First-principles data

At the r2SCAN level, lutetium nickel borocarbide (I4/mmm) (biaxially strained by +3.6% in the (110) plane) shows a computed band gap of 0.00 eV. Experimentally, unstrained LuNi2B2C (I4/mmm) has a band gap of 0 eV (a metal, no gap).
According to r2SCAN+rVV10, ordered MoS0.5Se1.5 (P-3m1) (biaxially strained by -0.75% in the (0001) plane) has a computed band gap of 0.67 eV.
According to PBEsol, yttrium aluminum nitride (YAlN2) (P3m1) (biaxially strained by -0.8% in the (0001) plane) has a computed band gap of 1.96 eV.
At the PBEsol level, HfZrGe2O8 (I-4) shows a computed band gap of 3.80 eV.
According to LDA (VWN), hcp copper ((10-10) plane strained biaxially by +2.25%, remaining dimensions unchanged) has a computed band gap of 0.00 eV. Experiment gives unstrained Cu (phase not stated) a band gap of 0 eV (a metal, no gap).
At the HSE06@PBE level, HgPNI2 (Amm2) shows a computed band gap of 1.91 eV.
According to PBE, yttrium rhenium iron silicide (YReFe2Si2) (Cmmm) (in the YReRu2Si2 lattice) has a computed band gap of 0.00 eV.
At the PBE0 level, ordered Hf0.25Zr0.75O2 (Pmmm) shows a computed band gap of 5.75 eV.
According to PBE+D3(BJ), Ga4TeSeS2 (P3m1) (-3.6% biaxial strain in the (0001) plane, other dimensions held) (remark: doubtful: the gap is so narrow that the bands may be crossed or inverted) has a computed band gap of 0.07 eV.
According to HSE06@PBE, zirconia (P4_2/nmc) (biaxially strained by -1.2% in the (001) plane) has a computed band gap of 6.15 eV. In experiments on unstrained ZrO2 (tetragonal, P42/nmc), the band gap is 5.8 eV.
At the PBE0@PBE level, Ga5InP3As3 (P3m1) (at 4.5 gigapascals) shows a computed band gap of 2.27 eV.
At the HSE06@PBE level, ordered Ge0.5Si0.5O2 (C222_1) shows a computed band gap of 6.14 eV.